Formula, Space group, Functional, Result
AgCu9, No. 83, EAM (force field), polycrystalline shear modulus in the Voigt-Reuss-Hill approximation 44.91 GPa; Young's modulus (Voigt–Reuss–Hill average) 121.9 GPa; c11 188.5 GPa; c12 107.7 GPa; c13 130.3 GPa; c33 167.9 GPa
W2AlGaSe8, No. 8, PET-OMat-S+D3(BJ) (machine-learned potential), "polycrystalline shear modulus in the Voigt-Reuss-Hill approximation 31.60 GPa; Young's modulus (Voigt–Reuss–Hill average) 80.66 GPa; highest Γ-point phonon frequency of the simulation cell 336.9 cm-1; WAlSe4–WGaSe4 mixing energy (C2/m endmembers as reference) 1.210 meV/atom; isotropic Poisson ratio (VRH) 0.276; speed of sound (longitudinal, polycrystalline) 3.757 km s⁻¹"
CdHgZn2Te3Se, Pm, Stillinger-Weber (force field), "polycrystalline shear modulus in the Voigt-Reuss-Hill approximation 21.48 GPa; Young's modulus (Voigt–Reuss–Hill average) 56.63 GPa; highest Γ-point phonon frequency of the simulation cell 289.6 cm-1; CdHgZn2Te4–CdHgZn2Se4 mixing energy (Pm endmembers as reference) -8.538 meV/atom; isotropic Poisson ratio (VRH) 0.318; speed of sound (longitudinal, polycrystalline) 3.555 km s⁻¹"
Ba4CuAgAu2O8, No. 139, MACE-MPA-0 (machine-learned potential), polycrystalline shear modulus in the Voigt-Reuss-Hill approximation 14.49 GPa; Young's modulus (Voigt–Reuss–Hill average) 39.81 GPa; highest Γ-point phonon frequency of the simulation cell 547.5 cm-1; Ba2CuAuO4–Ba2AgAuO4 mixing energy (P4/mmm endmembers as reference) -8.443 meV/atom; isotropic Poisson ratio (VRH) 0.374